First-principles data

Mg4Ta3TiN8 in R-3m, neutral Ti-on-Mg antisite (site 1 of 2), 32-atom cell by DFT (r2SCAN) -> mean outward shift of the defect site's first shell of neighbours -0.040 Å, largest shift of a host atom 0.052 Å
LiCa2RuO6 in P21/c, neutral Ca vacancy, 40-atom cell by DFT (r2SCAN) -> mean outward shift of the defect site's first shell of neighbours 0.064 Å, largest shift of a host atom 0.139 Å
Ca2Ir2Al3 in C2/m, neutral Ir-on-Al antisite (next to 3 Al and 3 Ir), 28-atom cell by DFT (r2SCAN) -> mean outward shift of the defect site's first shell of neighbours 0.027 Å, largest shift of a host atom 0.138 Å
hexagonal YHf2Zn6 in P6/mmm, no. 191, neutral Zn_Hf defect, 27 atoms/cell by DFT (r2SCAN) -> mean outward shift of the defect site's first shell of neighbours 0.004 Å, largest shift of a host atom 0.044 Å
tetragonal TiCrAl6 in P4/mmm, no. 123, neutral Al_Ti defect, 32 atoms/cell by DFT (PBEsol) -> mean outward shift of the defect site's first shell of neighbours 0.031 Å, largest shift of a host atom 0.036 Å
Hf3MoC2Si2 in P3m1, neutral Hf vacancy (site 3 of 3), 32-atom cell by DFT (r2SCAN) -> mean outward shift of the defect site's first shell of neighbours 0.018 Å, largest shift of a host atom 0.200 Å
tetragonal CaYPt2 in P4/mmm, no. 123, neutral V_Ca defect, 32 atoms/cell by DFT (r2SCAN) -> mean outward shift of the defect site's first shell of neighbours -0.020 Å, largest shift of a host atom 0.197 Å
YScInN3 in P2/m, neutral In-on-Y antisite, 24-atom cell by DFT (r2SCAN) -> mean outward shift of the defect site's first shell of neighbours -0.013 Å, largest shift of a host atom 0.040 Å
cubic Zr6PtPd in Pm-3, no. 200, neutral V_Pt defect, 32 atoms/cell by DFT (r2SCAN) -> mean outward shift of the defect site's first shell of neighbours 0.071 Å, largest shift of a host atom 0.072 Å
Ca2Rh3AlSi4 in P-4m2, neutral Si vacancy (site 2 of 3), 30-atom cell by DFT (r2SCAN) -> mean outward shift of the defect site's first shell of neighbours -0.130 Å, largest shift of a host atom 0.132 Å
monoclinic BaSr2CaSe4 in P2/m, no. 10, neutral V_Se defect (next to 2 Ba, 1 Ca and 3 Sr), 32 atoms/cell by DFT (r2SCAN) -> mean outward shift of the defect site's first shell of neighbours -0.023 Å, largest shift of a host atom 0.092 Å
NaTi2O4 in Fd-3m, neutral Na vacancy, 28-atom cell by DFT (r2SCAN) -> mean outward shift of the defect site's first shell of neighbours -0.009 Å, largest shift of a host atom 0.057 Å
HfRh6Al5 in C2/m, neutral Al vacancy (site 2 of 3), 36-atom cell by DFT (r2SCAN) -> mean outward shift of the defect site's first shell of neighbours -0.004 Å, largest shift of a host atom 0.106 Å
hexagonal V5P3 in P6_3/mcm, no. 193, neutral P_V defect (8-fold site), 32 atoms/cell by DFT (r2SCAN) -> mean outward shift of the defect site's first shell of neighbours 0.027 Å, largest shift of a host atom 0.226 Å
monoclinic Zr2Ta2MoC5 in C2/m, no. 12, neutral Mo_Ta defect, 30 atoms/cell by DFT (r2SCAN) -> mean outward shift of the defect site's first shell of neighbours 0.025 Å, largest shift of a host atom 0.035 Å
rhombohedral ScFe3 in R-3m, no. 166, neutral V_Sc defect (16-fold site), 36 atoms/cell by DFT (PBEsol) -> mean outward shift of the defect site's first shell of neighbours -0.026 Å, largest shift of a host atom 0.158 Å
orthorhombic Sc2IrPt in Cmmm, no. 65, neutral V_Pt defect, 32 atoms/cell by DFT (r2SCAN) -> mean outward shift of the defect site's first shell of neighbours -0.060 Å, largest shift of a host atom 0.060 Å
rhombohedral LiFePb2O6 in R3, no. 146, neutral V_Li defect, 40 atoms/cell by DFT (r2SCAN) -> mean outward shift of the defect site's first shell of neighbours 0.096 Å, largest shift of a host atom 0.187 Å
CaLa3Pt2 in Pmc21, neutral La vacancy (site 1 of 3), 24-atom cell by DFT (r2SCAN) -> mean outward shift of the defect site's first shell of neighbours 0.153 Å, largest shift of a host atom 0.531 Å
orthorhombic Sr2Zn4Ga3Ge in C222, no. 21, neutral V_Zn defect (site 2 of 3), 30 atoms/cell by DFT (r2SCAN) -> mean outward shift of the defect site's first shell of neighbours -0.057 Å, largest shift of a host atom 0.162 Å
monoclinic Sr3YPt8 in Cm, no. 8, neutral V_Pt defect (site 4 of 4), 36 atoms/cell by DFT (r2SCAN) -> mean outward shift of the defect site's first shell of neighbours 0.013 Å, largest shift of a host atom 0.112 Å
Ta2Mo2Se7Te in Pm, neutral Ta vacancy (next to 4 Se and 2 Te), 24-atom cell by r²SCAN+D3(BJ) -> mean outward shift of the defect site's first shell of neighbours -0.005 Å, largest shift of a host atom 0.297 Å
Ge5Si4C in Imm2, neutral Si vacancy (site 2 of 4), 50-atom cell by DFT (r2SCAN) -> mean outward shift of the defect site's first shell of neighbours -0.255 Å, largest shift of a host atom 0.414 Å
trigonal URuSn in P31m, no. 157, neutral Sn_Ru defect (next to 6 Sn and 3 U), 27 atoms/cell by DFT (PBEsol) -> mean outward shift of the defect site's first shell of neighbours 0.111 Å, largest shift of a host atom 0.176 Å
cubic K2FeO6I in Fm-3m, no. 225, neutral V_Fe defect, 40 atoms/cell by DFT (r2SCAN) (remark: not the ground state) -> mean outward shift of the defect site's first shell of neighbours 0.078 Å, largest shift of a host atom 0.078 Å
monoclinic Al2Se5 in C2/m, no. 12, neutral V_Se defect (3-fold site), 42 atoms/cell by r²SCAN+D3(BJ) -> mean outward shift of the defect site's first shell of neighbours -0.155 Å, largest shift of a host atom 0.260 Å
cubic NbIrCo4 in F-43m, no. 216, neutral V_Nb defect, 24 atoms/cell by DFT (r2SCAN) -> mean outward shift of the defect site's first shell of neighbours -0.018 Å, largest shift of a host atom 0.087 Å
Ba3As2P in P-62m, neutral P vacancy, 36-atom cell by DFT (r2SCAN) -> mean outward shift of the defect site's first shell of neighbours -0.467 Å, largest shift of a host atom 0.467 Å
rhombohedral Mg4Pd5Bi4 in R3m, no. 160, neutral V_Mg defect (11-fold site), 52 atoms/cell by DFT (r2SCAN) -> mean outward shift of the defect site's first shell of neighbours -0.013 Å, largest shift of a host atom 0.138 Å
rhombohedral AcScO3 in R-3c, no. 167, neutral V_Ac defect, 40 atoms/cell by DFT (r2SCAN) -> mean outward shift of the defect site's first shell of neighbours 0.317 Å, largest shift of a host atom 0.317 Å
rhombohedral V3Mo3Sn2 in R32, no. 155, neutral Vac_Mo defect, 32 atoms/cell by DFT (r2SCAN) -> mean outward shift of the defect site's first shell of neighbours 0.003 Å, largest shift of a host atom 0.149 Å
monoclinic MnVSe3 in Pm, no. 6, neutral Vac_Mn defect, 30 atoms/cell by r²SCAN+rVV10 (remark: doubtful) -> mean outward shift of the defect site's first shell of neighbours -0.044 Å, largest shift of a host atom 0.234 Å